DFT results

[LAK on r²SCAN geometries] amorphous indium-gallium oxide (1:2 In:Ga), Ga atom (bonded to 4 O; 3.05 Å from the defect) at interstitial H (charge -1; as H on metal; nearest metals In at 1.8 Å, In at 1.9 Å, Ga at 2.6 Å, Ga at 3.0 Å and Ga at 3.1 Å) (remark: such values missed their lab check; a learned potential made the glass; usually not the lowest form at this charge; includes a lasting rearrangement of the glass; the sign means little, as η is near 1): ⁷¹Ga quadrupole coupling C_Q (eQV_zz/h) = 11.5 MHz
[r²SCAN with semicore states] amorphous gallium-zinc oxide (2:1 Ga:Zn), Ga atom (bonded to 5 O at 1.87 to 2.03 Å), pristine, quenched model 8 (remark: such values missed their lab check; a learned potential made the glass): ⁷¹Ga quadrupole coupling C_Q (eQV_zz/h) = -10.3 MHz
[LAK on r²SCAN geometries] amorphous indium-gallium oxide (1:5 In:Ga), Ga atom (bonded to 4 O; 2.05 Å from the defect) at an O vacancy (charge 0; the missing O was bonded to 1 In and 2 Ga; nearest metals Ga at 1.6 Å, Ga at 2.1 Å, In at 2.2 Å, Ga at 3.0 Å and Ga at 3.3 Å) (remark: such values missed their lab check; a learned potential made the glass): ⁷¹Ga quadrupole coupling C_Q (eQV_zz/h) = 16.8 MHz
[LAK on r²SCAN geometries] amorphous InGaZnO_x (In/Ga/Zn molar ratio 3/2/1), Ga atom (bonded to 4 O; 3.80 Å from the defect) at an O vacancy (charge 0; the missing O was bonded to 3 In; nearest metals In at 1.7 Å, In at 2.0 Å, In at 2.3 Å, Ga at 3.0 Å and Ga at 3.5 Å) (remark: such values missed their lab check; a learned potential made the glass): ⁷¹Ga quadrupole coupling C_Q (eQV_zz/h) = 14.8 MHz
[LAK on r²SCAN geometries] amorphous InGaZnO_x (In/Ga/Zn molar ratio 1/2/1), Ga atom (bonded to 5 O at 1.81 to 2.07 Å), pristine, quenched model 7 (remark: such values missed their lab check; a learned potential made the glass): ⁷¹Ga quadrupole coupling C_Q (eQV_zz/h) = 18.9 MHz
[HSE06 on r²SCAN geometries] amorphous-phase Ga₂O₃, Ga atom (bonded to 4 O; 2.66 Å from the defect) at interstitial H (charge -1; as H on metal; nearest metals Ga at 1.6 Å, Ga at 2.0 Å, Ga at 2.7 Å, Ga at 2.9 Å and Ga at 2.9 Å) (remark: such values missed their lab check; a learned potential made the glass; usually not the lowest form at this charge): ⁷¹Ga quadrupole coupling C_Q (eQV_zz/h) = 21.4 MHz
[LAK on r²SCAN geometries] amorphous InGaZnO_x (In/Ga/Zn molar ratio 1/1/4), Ga atom (bonded to 4 O; 3.23 Å from the defect) at an O vacancy with one H 3.8 Å away (charge -1; as H on metal; the missing O was bonded to 1 In, 1 Ga and 2 Zn; the metals nearest to the vacant site are Zn at 1.6 Å, In at 1.6 Å, Zn at 2.1 Å, Zn at 2.4 Å and Ga at 2.9 Å) (remark: such values missed their lab check; a learned potential made the glass; it may ionize in a larger cell; metals trap two of the electrons, and in HSE06 such forms are almost never as stable as charge +1): ⁷¹Ga quadrupole coupling C_Q (eQV_zz/h) = -7.7 MHz
[r²SCAN with semicore states] amorphous gallium-zinc oxide (1:1 Ga:Zn), Ga atom (bonded to 4 O at 1.82 to 1.89 Å) (the higher in coupling of 2 such), pristine, quenched model 7 (remark: such values missed their lab check; a learned potential made the glass): ⁷¹Ga quadrupole coupling C_Q (eQV_zz/h) = -13.8 MHz
[LAK on r²SCAN geometries] amorphous InGaZnO_x (In/Ga/Zn molar ratio 1/4/1), Ga atom (bonded to 4 O at 1.82 to 1.86 Å) (the highest in coupling of 3 such), pristine, quenched model 5 (remark: such values missed their lab check; a learned potential made the glass): ⁷¹Ga quadrupole coupling C_Q (eQV_zz/h) = 14.7 MHz
[LAK on r²SCAN geometries] melt-quenched amorphous InGaZnO₄ (quench rate 3 K/ps), Ga atom (bonded to 4 O; 3.85 Å from the defect) at an O vacancy (charge +2; the missing O was bonded to 1 In and 1 Ga; nearest metals In at 2.3 Å, Zn at 2.9 Å, Ga at 3.1 Å, In at 3.2 Å and In at 3.3 Å) (remark: such values missed their lab check; a learned potential made the glass; includes a lasting rearrangement of the glass): ⁷¹Ga quadrupole coupling C_Q (eQV_zz/h) = -20.7 MHz
[DFT (r2SCAN)] amorphous Ga-Zn oxide (Ga:Zn = 1:5), Ga atom (bonded to 4 O; 2.70 Å from the defect) at an O vacancy (charge +2; the missing O was bonded to 1 Ga and 2 Zn; nearest metals Zn at 2.0 Å, Zn at 2.7 Å, Ga at 2.7 Å, Zn at 2.8 Å and Zn at 3.0 Å) (remark: such values missed their lab check; a learned potential made the glass; includes a lasting rearrangement of the glass): ⁷¹Ga quadrupole coupling C_Q (eQV_zz/h) = 26.4 MHz, asymmetry parameter of the nuclear quadrupole interaction = 0.47
[LAK on r²SCAN geometries] amorphous InGaZnO_x (In/Ga/Zn molar ratio 5/1/6), Ga atom (bonded to 4 O at 1.82 to 1.88 Å), pristine, quenched model 6 (remark: such values missed their lab check; a learned potential made the glass): ⁷¹Ga quadrupole coupling C_Q (eQV_zz/h) = -9.1 MHz
[DFT (r2SCAN)] amorphous InGaZnO_x (In/Ga/Zn molar ratio 2/3/1), Ga atom (neighbours O at 1.83, 1.84 and 1.95 Å; H at 1.52 Å; nearest metal In at 3.11 Å; 1.52 Å from the defect) at an O vacancy holding two H (charge 0; as two H on metals; the missing O was bonded to 2 In and 2 Ga; nearest metals Ga at 2.2 Å, In at 2.3 Å, In at 2.4 Å, Ga at 2.5 Å and In at 3.4 Å) (remark: such values missed their lab check; a learned potential made the glass; the sign means little, as η is near 1): ⁷¹Ga quadrupole coupling C_Q (eQV_zz/h) = 28.3 MHz, asymmetry parameter of the nuclear quadrupole interaction = 0.91
[DFT (r2SCAN)] amorphous In-Ga-Zn oxide (In:Ga:Zn = 4:2:3), Ga atom (bonded to 4 O; 3.05 Å from the defect) at interstitial H (charge +1; as a hydroxyl; nearest metals In at 2.6 Å, In at 2.7 Å, In at 2.8 Å, In at 2.9 Å and Ga at 3.1 Å) (remark: such values missed their lab check; a learned potential made the glass): ⁷¹Ga quadrupole coupling C_Q (eQV_zz/h) = 13.9 MHz, asymmetry parameter of the nuclear quadrupole interaction = 0.41
[r²SCAN with semicore states] amorphous InGaZnO_x (In/Ga/Zn molar ratio 2/1/1), Ga atom (bonded to 4 O at 1.81 to 1.95 Å) (the lower in coupling of 2 such), pristine, quenched model 8 (remark: such values missed their lab check; a learned potential made the glass): ⁷¹Ga quadrupole coupling C_Q (eQV_zz/h) = 16.4 MHz
[LAK on r²SCAN geometries] amorphous In-Ga oxide (In:Ga = 2:1), Ga atom (bonded to 4 O at 1.80 to 1.88 Å), defect-free, quenched sample 3 (remark: such values missed their lab check; a learned potential made the glass): ⁷¹Ga quadrupole coupling C_Q (eQV_zz/h) = 22.2 MHz